First-principles data

According to r2SCAN+rVV10, one Cl2 molecule in organosilicate glass (SiCOH) with two methyl groups to three Si (modelled as Si27C18O45H54) (at one cell's lowest site, centred 2.81 Å from the nearest atom of the undisturbed glass, closest contact Cl to O 2.67 Å, at rest) (remark: the glass is a bond-switching model; for the intact gas, which may also react with the glass) has a molecular Bader charge of -0.03 e, a molecular bond length of 1.995 angstrom, a maximum displacement magnitude among the glass matrix atoms of 0.30 angstrom and a glass deformation energy E_def of 0.04 eV. At the PBE0-D3(BJ)//ωB97X-D3(BJ) level, the electron-induced heterolytic dissociation Pt(CO)2(NH3) → Pt(CO)(NH3)⁻ + CO⁺ in the gas phase (remark: not checked against measurements) shows a thermochemical reaction threshold ΔE(0 K) of 14.27 eV. According to scalar-relativistic CCSD(T), a pair of neutral Se and Pb atoms in vacuum (lowest state found, impact parameter b = 0, vs. Ecm) (remark: not checked against measurements) has a turning-point distance for a collision energy of 300 eV of 0.953 angstrom and a turning-point distance for a collision energy of 1000 eV of 0.707 angstrom. At the LDA level, hexagonal AlN (layered, sheets fixed flat) with an average Sc cation-site occupancy of 16.7% and the dopants in successively filled adjacent layers perpendicular to c (variable-cell relaxation to zero stress, Al40Sc8N48 supercell) shows a cell length a of 3.358 angstrom and a lattice parameter c of 4.139 angstrom. According to rev-vdW-DF2//r2SCAN+rVV10, the reaction MoO2(acac)2 → C10H13MoO6* + H* (by C-H scission; MoO2(acac)2 = bis(acetylacetonato)dioxomolybdenum) at a full inhibitor layer of aniline (bound by aniline → C6H6N* + ½ H2; 2.6 per nm²), less one molecule per cell, on bare Mo(110) surface (surface cell area 1.54 nm²) (remark: not checked against measurements; its electronic state is in doubt) has a transition-state level, with the zero of energy at the separated reactants of -3.79 eV, an ETS − EIS, with the adsorbed state as initial state (IS) of 1.06 eV and a TS energy on the inhibited surface relative to that on the uninhibited surface, each at its best site of 2.04 eV. At the HSE06 on r2SCAN geometries level, an O atom (bonded to 1 Ga and 3 Zn; to 1 Ga and 2 Zn without the defect; 3.61 Å from the defect) at an O vacancy (charge +2; the missing O was bonded to 1 Ga and 3 Zn; nearest metals Zn at 2.3 Å, Zn at 2.4 Å, Ga at 2.7 Å, Zn at 2.7 Å and Zn at 3.2 Å) in a-Ga-Zn-O (cation ratio Ga:Zn = 1:5) (remark: such values missed their lab check; a learned potential made the glass; the sign means little, as η is near 1) shows a ¹⁷O quadrupolar coupling constant C_Q of -3.47 MHz. According to r2SCAN, a Ga atom (bonded to 4 O; 3.56 Å from the defect) at an O vacancy holding one H (charge -1; as H on metal; the missing O was bonded to 3 Ga; nearest metals Ga at 1.4 Å, Ga at 1.6 Å, Ga at 2.2 Å, Ga at 3.4 Å and Zn at 3.4 Å) in a-Ga-Zn-O (cation ratio Ga:Zn = 2:1) (remark: not checked against measurements; a learned potential made the glass; metals trap two of the electrons, and in HSE06 such forms are almost never as stable as charge +1; without the cell's charged background, about 0.2 eV higher per unit of positive charge; with the core hole its sign may differ) has a Ga 1s XPS binding energy shift (initial-state approximation) referenced to the mean of all Ga sites in the defect-free film of -0.30 eV and a Ga 1s BE shift (initial state only, same atom, defective minus pristine) of -0.12 eV. At the transition-state theory on RPBE//r2SCAN+rVV10 level, the reaction GeH2(g) + Cl* → GeH2Cl* (insertion in a surface bond) at a surface Si atom on Cl-covered Si(110) (1.25 nm² cell) (remark: not checked against measurements; includes the strain of a crowded layer) shows a log₁₀ of the rate of crossing the barrier from the gas, per free site, in s⁻¹, at p = 1 Torr and T = 400 °C of -7.0, a log₁₀ of the rate of crossing the barrier from the gas, per free site, in s⁻¹, at p = 1 Torr and T = 600 °C of -5.1, a log₁₀ of the rate of crossing the barrier from the gas, per free site, in s⁻¹, at p = 1 Torr and T = 800 °C of -3.8 and a log₁₀ of the rate of crossing the barrier from the gas, per free site, in s⁻¹, at p = 1 Torr and T = 1000 °C of -3.0. At the PBEsol ΔSCF on r2SCAN+rVV10 geometries level, an O atom (in C2H6GaO3; bonded to O and C) of the adsorbed product of the step O-GaMe2* + O3 → O-GaMe(CH2-OOOH)* (earlier: GaMe3 binds at O-H and loses Me as CH4) on α-cristobalite SiO2(101) with 4.9 single silanols per nm² (coverage 0.61 per nm²) (remark: its lab check passed, but had no case like this; the product may have lower forms) shows an O 1s binding energy (referenced to the vacuum level of the adsorbate-free surface, calibrated to one measured line) of 539.22 eV and a ΔBE(O 1s) vs. the substrate peak of 1.28 eV. According to B3LYP-D4/C-PCM, the second transition state in the aqueous oxidation of the Si-Si bond of Si(SiH3)(PH2)(OH)-SiH3 (a cluster model of silicon with phosphorus) by peracetic acid (3 further explicit waters, etchant at 1 mol/L, multistep oxidation; at this point: Si-O forms, Si-Si breaks and O-O breaks) has a Si-Si bond distance (bond to the leaving group) of 2.418 angstrom and an imaginary frequency (absolute value) of 414 1/cm. At the rev-vdW-DF2 level, N(CH3)2-covered Al-terminated θ-CuAl2(001) (supercell area of 1.46 nm²) shows a work function for an areal density of 2.7 adsorbates per nm² of 2.87 eV, an average net Bader charge on each adsorbate at 2.7 nm^-2 of -0.95 e, a work function for an areal density of 3.4 adsorbates per nm² of 2.87 eV, an average net Bader charge on each adsorbate at 3.4 nm^-2 of -0.92 e, a work function for an areal density of 4.1 adsorbates per nm² of 2.90 eV and an average net Bader charge on each adsorbate at 4.1 nm^-2 of -0.91 e. At the HISS level, a Si vacancy near the interface of pseudomorphic Si0.5Ge0.5 on Si(001) (2.1 Å into the Si0.5Ge0.5 from interface 1, at a site bonded to 2 Ge + 2 Si, Fermi level at the VBM of Si0.5Ge0.5, against Si) (remark: one site in one model; a nearby site is lower; a lower state of another sort isn't counted; not checked against measurements) shows a ΔHf (q = 0) of 3.99 eV. According to RPBE//r2SCAN+rVV10, the reaction Hf* + 4 Cl* + 4 H2(g) → Hf vacancy + HfH4(g) + 4 HCl(g) at a top Hf atom (originally bonded to 4 O and 3 Cl) on chlorinated m-HfO2(-111) with 9.2 Cl/nm² (1.31 nm² supercell) (remark: r2SCAN+rVV10 missed its lab check on which materials etch; includes the strain of a crowded layer; may include a rearrangement of the surface) has an overall reaction energy per atom removed of 5.60 eV. According to r2SCAN+rVV10, a bilayer of α-In2Se3-type Ga2Se3 (fourfold side down) midway between AbBcA BaAcB and AbBcA CbBaC stacking (sites lettered from the bottom, anions in capitals) (remark: not checked against measurements) has an energy relative to AbBcA BaAcB stacking of 16.39 meV per unit cell, a vertical distance between the nearest atomic planes of adjacent layers of 3.373 angstrom and a potential step ΔV (upper minus lower vacuum) of -2492.9 mV. At the r2SCAN ΔSCF on r2SCAN+rVV10 geometries level, a C atom (bonded to 3 H and N; one of 2 alike) of intact adsorbed 1,3-dimethylimidazol-2-ylidene on H/Ru(0001) (1 ML, fcc hollow) (adsorption density 0.99 nm⁻²) (remark: not checked against measurements; at best metastable, as a reacted form is lower; the hole is probably overscreened in this small cell) shows a core-level C 1s binding-energy shift (relative to C bonded to 3 H and N in gaseous IMe, after adding the adsorbate-free surface's work function) of -0.53 eV and a final-state (screening) part of the C 1s shift (relative to C bonded to 3 H and N in gaseous IMe, after adding the adsorbate-free surface's work function) of -2.02 eV. According to PBEsol on rescaled r2SCAN geometries (VASP), Bi_P at the ISF on the (111) plane in InP (indium phosphide) [F-43m, #216] (q = 0, with respect to the same defect in the bulk) (remark: not checked against measurements) has a site energy E_site in hexagonal (ABA) stacking at a distance of 0.4 Å from the central plane of the fault in the anion-face direction of -0.006 eV and a site energy ΔE in a hexagonal (h) stacking environment, 3.0 Å from the centre of the planar defect towards the cation-terminated face of -0.007 eV. At the a collision-limit estimate on ωB97M-V//PBE0-D3(BJ) level, the gas-phase reaction TiHCl3 → TiHCl2 + Cl (remark: not checked against measurements) shows a maximum possible log10 k∞ at 200 °C, k∞ in s⁻¹ of -25.6, a maximum possible log10 k∞ at 300 °C, k∞ in s⁻¹ of -18.1 and a maximum possible log10 k∞ at 400 °C, k∞ in s⁻¹ of -12.9. According to r2SCAN+rVV10, a self-supporting (100)-cut sheet of tetragonal anatase (I41/amd) TiO2 made up of 8 layers of cations (2 by 1 cell, top and bottom faces each with 4 × (O removed, NH put in its place) per 72 Å² cell) (remark: not checked against measurements) has an average net cation charge from Bader analysis in cation layer 1 from the surface, mean of both surfaces of 2.21 e, an average net cation charge from Bader analysis in cation layer 2 from the surface, mean of both surfaces of 2.32 e, an average net cation charge from Bader analysis in cation layer 3 from the surface, mean of both surfaces of 2.35 e and an average net cation charge from Bader analysis in cation layer 4 from the surface, mean of both surfaces of 2.36 e. At the r2SCAN+rVV10 level, Co single atom on defective free-standing 1H-WSe2 monolayer with a four-atom vacancy (1 W + 3 neighbouring Se) cut from the upper side (remark: not checked against measurements; assumes that the spin changes freely; leaving the opening costs more) shows an Ea for penetration of the sheet from above, from the landing site of 0.20 eV and a through-sheet diffusion barrier from below, starting at the landing site of 0.10 eV. At the PBEsol + transition-state theory with r2SCAN vibrations level, the Si vacancy on Ni/Si-terminated δ-Ni2Si(101) (without reconstruction, thermodynamically most stable termination) (remark: the same calculation in r2SCAN missed its lab check on pure metals' adatoms) shows a log10 of the defect diffusion coefficient along [010] in cm²/s at 300 °C of -15.6, a lg(δD) for surface mass transport parallel to [010], δD in cm³/s, T = 100 °C, stoichiometric crystal of -42.1, a lg(δD) for surface mass transport parallel to [010], δD in cm³/s, T = 300 °C, stoichiometric crystal of -30.9 and a lg(δD) for surface mass transport parallel to [010], δD in cm³/s, T = 400 °C, stoichiometric crystal of -27.7. At the PBE0-D3(BJ)//ωB97X-D3(BJ) level, vapor-phase RuBr(CO)4 splitting into neutral RuBr(CO)3 and CO fragments (remark: not checked against measurements) shows a bond cleavage energy at 0 K of 1.18 eV. At the transition-state theory with Eckart tunneling on CCSD(T)//ωB97X-D3(BJ) level, the gas-phase reaction HCl + cyclo[NHSiH2NHSiH2] → NH2SiH2NHSiH2Cl (second reactant: a molecular model of a silazane ring of two Si; surface modeled: silicon nitride) (remark: not checked against measurements; a structure keeps a stray imaginary mode) shows a common logarithm of the high-pressure limiting rate coefficient in cm³ molecule⁻¹ s⁻¹ at 100 °C of -17.9, a common logarithm of the high-pressure limiting rate coefficient in cm³ molecule⁻¹ s⁻¹ at 200 °C of -16.9, a common logarithm of the high-pressure limiting rate coefficient in cm³ molecule⁻¹ s⁻¹ at 300 °C of -16.3 and a common logarithm of the high-pressure limiting rate coefficient in cm³ molecule⁻¹ s⁻¹ at 400 °C of -15.9. At the r2SCAN+rVV10//rev-vdW-DF2 level, cyclic CH2CH2CH2CH2CH2CH2CH2CH2 adsorbed on the Ir(211) surface (remark: the same calculation in rev-vdW-DF2 missed its lab check on binding energies) shows a Gibbs adsorption energy within the harmonic approximation at 200 °C and 10 Pa of -0.07 eV, a Gibbs adsorption energy within the harmonic approximation at 300 °C and 10 Pa of 0.19 eV and a Gibbs adsorption energy within the harmonic approximation at 400 °C and 10 Pa of 0.45 eV. According to r2SCAN+rVV10, a freestanding (110)-oriented cubic fluorite CeO2 (Fm-3m) film 12 cation layers thick (clean slab) (remark: not checked against measurements) has an average bond length of 3-fold coordinated surface O of 2.31 angstrom and an average Bader charge on surface O atoms bonded to 3 cations of -1.16 e.